Computed values

YHTeSe (Pm) was studied in GLLB-SC, where its mean electron mass equals 0.90 m_e.